First-principles data

[ωB97M-V/SMD//B3LYP-D4] first transition state in the aqueous cleavage of the B-N bond of B(NH2)2-NHB(NH2)2 (a cluster model of boron nitride) by F⁻, 3 further explicit waters, etchant at 1 mol/L, associative path; at this point: B-F forms: Wiberg bond order (WBO) of the boron–nitrogen bond to the leaving group = 0.95, IAO-derived charge of the boron center = 0.76 e, IAO charge on the leaving N = -0.84 e, Wiberg index of the developing B···F bond = 0.28